{"compound": "interstitial F in the Cu(100) subsurface", "system": "1.7 F atoms/nm², most stable site 2.15 to 4.3 Å deep", "method": "rev-vdW-DF2", "frequency ν of the softest of the three localized F modes with the host held fixed [cm^-1]": 253, "F local vibrational mode (LVM) frequency, middle of three, host frozen [cm^-1]": 261, "vibrational wavenumber of F in the frozen host (highest of its three modes) [cm^-1]": 312}
{"compound": "subsurface interstitial F under the ferromagnetic Ni(111) surface", "system": "the most weakly bound atom of an adsorbed layer of 10.5 F atoms/nm² (5 per cell), with the others left on the surface, most stable site up to 2.15 Å deep", "method": "rev-vdW-DF2", "frequency ν of the softest of the three localized F modes with the host held fixed [cm^-1]": 316, "F local vibrational mode (LVM) frequency, middle of three, host frozen [cm^-1]": 362, "vibrational wavenumber of F in the frozen host (highest of its three modes) [cm^-1]": 378}